First-principles data

Mn3Nb2Ti (P4/mmm), -0.5% uniaxial strain along [100]
functional: SevenNet-l3i5 (machine-learned potential)
energy relative to the unstrained cell: 0.153 meV/atom
uniaxial stress, positive in tension: -0.715 GPa

pyrite-type SnO2 (Pa-3), +1% uniaxial strain along [111], other dimensions held
functional: rigid-ion Morse (force field)
energy relative to the unstrained cell: 1.315 meV/atom
uniaxial stress, positive in tension: 3.771 GPa

L12 GeMn3 (Pm-3m), +1.2% uniaxial strain along [001]
functional: SCAN+rVV10
remark: doubtful
energy relative to the unstrained cell: -14.47 meV/atom
uniaxial stress, positive in tension: 3.348 GPa

In2AlP3 (P-3m1), -3% biaxial strain in the (0001) plane, other dimensions held
functional: CHGNet 0.3.0 (machine-learned potential)
energy relative to the unstrained cell: 18.04 meV/atom
mean in-plane stress, positive in tension: -4.892 GPa